Simulation summary

free-standing (111) slab of cubic (Fm-3m) ZrO2 with 5 cation layers, with 2 × (O replaced by NH) on each face per 45 Å² cell
functional: r2SCAN on r2SCAN+rVV10 geometries
remark: not checked against measurements
ΔE_bulk of the parent phase relative to the m-phase (P21/c): 167.6 meV per cation